Computed values

Crystal  Symmetry  Case  Method  Remark  Result
WMo2  P4/mmm  -  LDA  -  average DOS within approximately ±0.2 eV of the Fermi level 0.550 states/eV per atom
AlZnSc₂  No. 123  (110) biaxial strain, ε = +2%  LDA  -  average DOS within approximately ±0.2 eV of the Fermi level 0.683 states/eV per atom; mean carrier speed at the Fermi energy 3.317 10⁵ m/s
V₄C  No. 141  -  optB88-vdW  -  average DOS within approximately ±0.2 eV of the Fermi level 0.738 states/eV per atom
Ni₅Zr  No. 65  +1.6% [010] uniaxial strain, lateral dimensions fixed  HISS  -  average DOS within approximately ±0.2 eV of the Fermi level 0.319 states/eV per atom; strain energy per atom 2.473 meV per atom; tension-positive uniaxial stress 4.106 GPa
Ir₃NaB  No. 191  -  r²SCAN  -  average DOS within approximately ±0.2 eV of the Fermi level 0.797 states/eV per atom
RhGeO₄  No. 65  +1% [010] uniaxial strain  HSE06  -  average DOS within approximately ±0.2 eV of the Fermi level 0.323 states/eV per atom; strain energy per atom 1.661 meV per atom; tension-positive uniaxial stress 5.453 GPa
Cu3Zn2Al  Cmmm  -  LDA  -  average DOS within approximately ±0.2 eV of the Fermi level 0.203 states/eV per atom
Rh₂SrAs₂  No. 139  -  r²SCAN  -  average DOS within approximately ±0.2 eV of the Fermi level 0.620 states/eV per atom
Ag2Ga2S3Se  R3m  -  BEEF-vdW  -  average DOS within approximately ±0.2 eV of the Fermi level 0.458 states/eV per atom
AlZnV₄C₂  No. 187  -  HSE06  -  average DOS within approximately ±0.2 eV of the Fermi level 0.450 states/eV per atom
NbCo₂Si₂  No. 139  -  HSE06  -  average DOS within approximately ±0.2 eV of the Fermi level 0.329 states/eV per atom
Heusler Ru2MnGa  Fm-3m  -  rMS-RPBEl  not the ground state  average DOS within approximately ±0.2 eV of the Fermi level 0.328 states/eV per atom; mean carrier speed at the Fermi energy 3.601 10⁵ m/s; near-EF spin polarization 65.97 %; maximum spin magnetic moment on a single atom 2.635 μB
InZrHf  No. 129  -  r2SCAN+SOC  -  average DOS within approximately ±0.2 eV of the Fermi level 0.834 states/eV per atom
TaTi2C2N  P3m1  -  HSE06  -  average DOS within approximately ±0.2 eV of the Fermi level 0.261 states/eV per atom
IrBaSiO₆  No. 149  -  PBEsol  -  average DOS within approximately ±0.2 eV of the Fermi level 0.617 states/eV per atom; near-EF spin polarization 28.68 %; maximum spin magnetic moment on a single atom 0.566 μB
orthorhombic Cu₃Ge  -  (010) biaxial strain, ε = +1%  PBEsol+D3(BJ)  -  average DOS within approximately ±0.2 eV of the Fermi level 0.280 states/eV per atom